Calculated properties

Formula & Space group & Case & Functional & Remark & Result \\
\hline
amorphous Al$_2$O$_3$ with 7.2 F/nm² & - & ligand transfer F* + Hhfac → hfac* + HF, which hands hfac to a top Al atom (originally bonded to 2 O and 2 F), 1.11 nm^2 surface supercell & RPBE//r2SCAN+rVV10 & not checked against measurements; one patch of a glass that a learned potential made; the surface is metastable, as it has a lower form & adsorption energy of the reactant in the initial state, negative when bound -0.29 eV; reaction energy from the separated reactants to the separated products 0.46 eV; energy of the adsorbed products relative to the separated reactants, before desorption 0.43 eV; energy change on desorption of the gaseous product 0.03 eV; reaction energy from the separated reactants to the separated products, in the surface's lowest form found 0.30 eV \\
Si$_2$N$_2$O & Cmc2$_1$ & zinc-for-silicon substitution ($\mathrm{Zn_{Si}}$), charge -1, spin 1/2, about C1 symmetry, nucleus: N with 2 Si at 1.73 Å and 1 Zn at 2.03 Å, with the most spin & HSE06 & - & p-orbital spin population in the atom's PAW sphere 0.505 electrons \\
HfO$_2$ & Pca2$_1$ & hafnium vacancy ($\mathrm{V_{Hf}}$), charge -1, spin 1/2, about C1 symmetry, nucleus: Hf with 7 O at 1.98 to 2.27 Å, 4.59 Å from the atom with the most spin & HSE06 & the state is in doubt; the electron may be partly the host's own; the isotropic part lacks core polarization & smallest-magnitude principal value of the ¹⁷⁷Hf hyperfine tensor -0.74 MHz; intermediate-magnitude principal value of the ¹⁷⁷Hf hyperfine tensor -0.77 MHz; ¹⁷⁷Hf HFC principal value A$_{ii}$ (greatest in magnitude) 1.09 MHz \\
first transition state in the aqueous cleavage of the Si-O bond of Si(OH)3-OZr(OH)3 (a cluster model of a silicate of Zr) by HF & - & 3 further explicit waters, etchant at 1 mol/L, associative path; at this point: Si-F forms and H transfer & ωB97M-V/SMD//B3LYP-D4 & - & Wiberg index of the scissile Si–O bond to the leaving group 0.61; intrinsic atomic orbital partial charge on the central silicon atom 1.92 e; IAO partial charge of the leaving oxygen atom -0.84 e; bond order (Wiberg) of the nascent Si–F bond 0.20 \\
monoclinic P21/c ZrO$_2$ with 6.25% Si substitution on the cation sublattice and 1.56% uncompensated vacancies on the O sublattice & - & fully relaxed, single Zr$_{30}$Si$_2$O$_{63}$ SQS & HSE06 on r2SCAN+rVV10 geometries & not checked against measurements & E$_{HOMO}$ − E$_{HOMO}$(polar Pca2_1 phase), anion-aligned -1.37 eV; CBO with respect to the polar Pca21 phase, aligned at the anions -0.09 eV \\
dissociation of ZnCl(O$_2$CH) into Zn(O$_2$CH) and Cl in the gas phase & - & - & r2SCAN-D4//ωB97X-D3(BJ) & not checked against measurements & bond dissociation energy at 0 K 4.35 eV \\
(201) twin interface in NiSi (MnP type) & - & - & r2SCAN & not checked against measurements & work of separation 3.76 J/m2 \\
bcc W(110)/melt-quenched Ti$_2$ON/bcc W(110) junction with a Ti$_2$ON thickness of about 10 Å & - & lowest-energy structure of 3 small-cell samples, stack written from bottom to top, close-packed directions parallel & r2SCAN + Landauer transport & this method missed its lab check on sharp joins of pure metals; a learned potential made the glass; the film has reacted with the leads & AR 6.31 fΩ m²; 1 − T̄ (T̄ = mean electron transmission probability) 83.5 %; Landauer–Büttiker conductance per unit area 0.1324 ×10¹⁵ S/m² \\
reaction cyclo[C(CH3)CH2CH2CHCH]* → MeCpH* + H* on Sc/Si-terminated ScSi(010) (axes c < a < b) & - & MeCpH: 1-methylcyclopentadiene & harmonic transition-state theory on optB88-vdW//rev-vdW-DF2 & the same calculation in rev-vdW-DF2 missed its lab check on barriers; the barrier may be too low, as DFT didn't follow the whole path & log10 of the reverse rate constant in s⁻¹ at 300 °C, per site at unit coverages 6.1 \\
RuCpEt(CO)2 adsorbed on amorphous SiO2 with 4.1 F per nm² & - & coverage 0.69 per nm², intact & HSE06-D3//r2SCAN+rVV10 & not checked against measurements; one small patch, and a learned potential made the glass; the surface is metastable, as it has a lower form & E$_{ads}$ (negative for stable adsorption) -0.89 eV \\
amorphous In-Ga oxide (In:Ga = 1:2) & - & O atom (neighbours Ga at 1.83 Å (which has 4 O), In at 2.08 Å (5 O), In at 2.08 Å (4 O); 2.09 Å from the defect) at an O vacancy holding one H (charge +1; as H on metal; the missing O was bonded to 4 In; nearest metals In at 2.1 Å, In at 2.2 Å, In at 2.3 Å, Ga at 3.3 Å and In at 3.6 Å) & r2SCAN & such values missed their lab check; a learned potential made the glass & ¹⁷O quadrupolar coupling constant C_Q 5.50 MHz; EFG asymmetry parameter η 0.40 \\
Pd substituting for Mo in free-standing monolayer 2H-MoTe$_2$ & - & - & HSE06 & the spin is unsure; such sites, shapes and spins missed their lab check & net spin magnetic moment (q = +1) 3 μB \\
fluorinated (10$\bar{1}$0)-oriented wurtzite ZnO, fluorine areal density 11.9×10¹⁴ cm⁻² & - & reaction Zn* + F* + SiCl4(g) → ZnCl* + SiFCl3(g) at a top Zn atom (originally bonded to 4 F and 1 O), 1.34 nm^2 surface supercell & r2SCAN+rVV10 & not checked against measurements; the surface is metastable, as it has a lower form & reaction energy of the ligand uptake step -1.12 eV \\
amorphous Si$_3$N$_4$ film surface with NH$_2$ and NH site densities of 4.3 and 4.3 nm⁻², respectively & - & Mo(CO)6 adsorbed on a full inhibitor layer of 1,2,4-triazole (bound by triazole + NH2* → C2H2N3* + NH3; 3.4 per nm²), simulation cell cross-section 1.16 nm² & ωB97M-V//r2SCAN+rVV10 & not checked against measurements; one patch of a glass that a learned potential made; the slab has a lower form & molecular E$_{ads}$, negative for exothermic adsorption -0.75 eV \\
amorphous Ga-Zn-O with Ga:Zn = 1:1 & - & Ga atom (neighbours O at 1.83, 1.86, 1.86 and 1.87 Å; nearest metal Zn at 2.90 Å; 2.58 Å from the defect) at interstitial H (charge 0; as H on metal; nearest metals Zn at 1.7 Å, Zn at 2.4 Å, Ga at 2.6 Å, Zn at 2.9 Å and Ga at 3.0 Å) & HSE06 on r2SCAN geometries & a learned potential made the glass; this form is never the stable one in HSE06 & s-projected atomic spin population (PAW sphere) -0.001 electrons; p-orbital spin population in the atom's PAW sphere -0.002 electrons; d-orbital spin population in the atom's PAW sphere 0.000 electrons \\
amorphous HfO2 on amorphous In3GaZn2O8 & - & In atom (bonded to 4 O at 2.04 to 2.12 Å; 6.2 Å into the amorphous In3GaZn2O8 from the interface) in a stack & HSE06 ΔSCF & atoms' shifts narrowly missed their lab check; one small model of the interface & In 3d chemical shift from the average binding energy in the bulk-like region of the amorphous In$_3$GaZn$_2$O$_8$ -0.10 eV \\
an isolated pair of neutral Fe and Bi atoms & - & lowest electronic state found, spin-unrestricted & scalar-relativistic LDA & unlike r2SCAN's & number of spin-up minus spin-down electrons with the atoms 2 Å apart 1; number of spin-up minus spin-down electrons with the atoms 2.2 Å apart 3; number of spin-up minus spin-down electrons with the atoms 2.4 Å apart 3 \\
the aqueous cleavage of the Si-Ge bond of Si(OH)3-GeH3 (a cluster model of SiGe) by F⁻ & - & 3 further explicit waters, etchant at 1 mol/L, associative path & ωB97M-V/SMD//B3LYP-D4 & this method missed its lab check & ΔG(separated reactants → product complex) at 25 °C -68.0 kJ mol⁻¹ \\
dissociative ionization of gaseous NbCl$_5$(PH$_3$) into NbCl$_4$(PH$_3$) + Cl⁺ + 2 e⁻ by electron impact & - & - & r2SCAN-D4//ωB97X-D3(BJ) & not checked against measurements & thermochemical threshold at 0 K 16.15 eV \\
adsorbate-free Co(0001) surface & - & ordered monolayer of the thiol C12H23F3S (R-SH → RS* + ½ H2, R = 12,12,12-trifluorododecyl), 1-molecule cell, 3.81 molecules/nm² & r2SCAN+rVV10 on rev-vdW-DF2 geometries & not checked against measurements & per-molecule reaction energy ΔE$_r$ (from the uncoated surface and gaseous reactant, ΔE$_r$ < 0 favorable) -2.64 eV; Φ$_{bare}$ 5.12 eV \\
Nb in hcp Ru at the symmetric tilt grain boundary with boundary plane (10$\bar{1}$1) and rotation axis [1$\bar{2}$10] & - & area per solute atom of 0.66 nm² & PBEsol & only its sign in r2SCAN was checked against measurements & change in ideal work of separation per segregant atom, Rice-Wang thermodynamic model, segregant remaining at its as-fractured site (negative if embrittling) 0.15 eV \\
Pca2₁ Hf$_{0.5}$Zr$_{0.5}$O$_2$ with 3.12% Sr on cation sites, compensated by vacancies on 1.56% of O sites & - & (111) epitaxial film, -1% biaxial strain, alloy modeled by one Zr$_{16}$Hf$_{15}$SrO$_{63}$ SQS & r2SCAN+rVV10 & - & mean Born charge of strontium 2.66 e; mean Born charge of hafnium 5.23 e; mean Born charge of zirconium 5.30 e; mean Born charge of oxygen -2.63 e \\
alpha-quartz GeO2 & P3121 & Hf on Ge's site & DD-RSH-CAM & this charge state isn't settled & minimum Hf–O interatomic distance in charge state +4 1.86 Å; displacement of Hf from the lattice site in charge state +4 2.14 Å; minimum Hf–O interatomic distance in charge state 0 1.92 Å; displacement of Hf from the lattice site in charge state 0 0.12 Å \\
Nb & Im$\bar{3}$m & isolated [111] nanowire with a diameter of 1.24 nm, made, 19 atoms per unit cell & RPBE on rescaled r2SCAN geometries & not checked against measurements & energy per atom relative to the bulk crystal at 0 K 0.750 eV/atom; effective surface energy γ$_{eff}$ at 0 K (excess energy per nominal area) 2.01 J/m2 \\